Computed values

formula, space group, method, result, experiment
YRhCd4, "F-43m, no. 216", SOGGA, Voigt-Reuss-Hill Poisson ratio ν_VRH 0.284; longitudinal wave velocity of the polycrystalline aggregate 4.326 km s⁻¹; aggregate shear-wave velocity VS 2.374 km s⁻¹; Debye temperature from elastic constants 292.6 K, -
Ge-I, -, GFN1-xTB (tight binding), Voigt-Reuss-Hill Poisson ratio ν_VRH 0.294; longitudinal wave velocity of the polycrystalline aggregate 4.796 km s⁻¹; aggregate shear-wave velocity VS 2.592 km s⁻¹; Debye temperature from elastic constants 297.1 K, "Poisson's ratio = 0.278 (cubic), longitudinal speed of sound = 5400 m/s (low frequency), transverse speed of sound = 3.1 km/s (293 K), Debye temperature = 360 K (diamond, mean value)"
K2LiHgF6, Fm-3m, SevenNet-0 (machine-learned potential), Voigt-Reuss-Hill Poisson ratio ν_VRH 0.320; longitudinal wave velocity of the polycrystalline aggregate 3.612 km s⁻¹; aggregate shear-wave velocity VS 1.859 km s⁻¹; Debye temperature from elastic constants 249.7 K, -
Ti2Ru6B, "Fm-3m, no. 225", PET-MAD-S 1.6 (machine-learned potential), Voigt-Reuss-Hill Poisson ratio ν_VRH 0.440, -
Hf3ZrN, Pm-3m, HISS, Voigt-Reuss-Hill Poisson ratio ν_VRH 0.264; longitudinal wave velocity of the polycrystalline aggregate 4.789 km s⁻¹; aggregate shear-wave velocity VS 2.711 km s⁻¹; Debye temperature from elastic constants 339.6 K, -
Sb4SiSe2S6, "R3m, no. 160", GGA-PBEsol, Voigt-Reuss-Hill Poisson ratio ν_VRH 0.422; longitudinal wave velocity of the polycrystalline aggregate 3.341 km s⁻¹; aggregate shear-wave velocity VS 1.228 km s⁻¹; Debye temperature from elastic constants 140.2 K, -
La3UAs4, "Pm-3m, no. 221", r²SCAN, Voigt-Reuss-Hill Poisson ratio ν_VRH 0.233; longitudinal wave velocity of the polycrystalline aggregate 4.342 km s⁻¹; aggregate shear-wave velocity VS 2.562 km s⁻¹; Debye temperature from elastic constants 275.4 K, -
MgN6, "Fddd, no. 70", r²SCAN, Voigt-Reuss-Hill Poisson ratio ν_VRH 0.278; longitudinal wave velocity of the polycrystalline aggregate 4.063 km s⁻¹; aggregate shear-wave velocity VS 2.254 km s⁻¹; Debye temperature from elastic constants 294.4 K, -
MgCd3Te4, P-43m, GGA-PBEsol, Voigt-Reuss-Hill Poisson ratio ν_VRH 0.352; longitudinal wave velocity of the polycrystalline aggregate 3.288 km s⁻¹; aggregate shear-wave velocity VS 1.573 km s⁻¹; Debye temperature from elastic constants 162.5 K, -
CaRhP, "P213, no. 198", GGA-PBEsol, Voigt-Reuss-Hill Poisson ratio ν_VRH 0.410, -
HfCrRuAl, "F-43m, no. 216", GGA-PBEsol, Voigt-Reuss-Hill Poisson ratio ν_VRH 0.263; longitudinal wave velocity of the polycrystalline aggregate 5.609 km s⁻¹; aggregate shear-wave velocity VS 3.180 km s⁻¹; Debye temperature from elastic constants 426.1 K, -
Ba4As, "Pm-3m, no. 221", HISS, Voigt-Reuss-Hill Poisson ratio ν_VRH 0.245, -
Co4InS8, F-43m, GGA-PBEsol, Voigt-Reuss-Hill Poisson ratio ν_VRH 0.392; longitudinal wave velocity of the polycrystalline aggregate 4.852 km s⁻¹; aggregate shear-wave velocity VS 2.046 km s⁻¹; Debye temperature from elastic constants 267.0 K, -
Cu3NiTe4, P-43m, GGA-PBEsol, Voigt-Reuss-Hill Poisson ratio ν_VRH 0.335; longitudinal wave velocity of the polycrystalline aggregate 2.631 km s⁻¹; aggregate shear-wave velocity VS 1.311 km s⁻¹; Debye temperature from elastic constants 155.6 K, -
Ag3InTiSe4, P-43m, GGA-PBEsol, Voigt-Reuss-Hill Poisson ratio ν_VRH 0.438, -
LaCrF6, "Fm-3m, no. 225", PBEsol+U, Voigt-Reuss-Hill Poisson ratio ν_VRH 0.342, -